According to r2SCAN+rVV10, an arsenic-for-phosphorus substitution (As_P) (site 8 of 8) in gamma-MnP4 (1 of 32 replaced) has a calculated widest gap near the Fermi level of 0.743 eV and a calculated gap between filled and empty levels of 0.743 eV. In experiments on undoped MnP4 (monoclinic 8-layer (8L), C2/c), the band gap is 0.28 eV (single crystal, thermal gap, twice the resistivity activation energy, resistivity vs temperature).

At the optB88-vdW level, Ag substituting for Si in chalcopyrite CdSiAs2 (space group I-42d) (1 in 8) shows a calculated widest gap near the Fermi level of 0.333 eV and a calculated gap between filled and empty levels of 0.000 eV. When undoped CdSiAs2 (chalcopyrite, I-42d) is measured, the band gap is 1.55 eV (298 K, direct).

According to TM, B1 PbTe has a calculated widest gap near the Fermi level of 0.895 eV and a calculated gap between filled and empty levels of 0.895 eV. When PbTe (Fm-3m) is measured, the band gap is 0.31 eV (rock salt, 300 K).

At the HSE06 level, Ga3Al4As6Sb (space group Imm2) shows a calculated widest gap near the Fermi level of 1.523 eV and a calculated gap between filled and empty levels of 1.523 eV.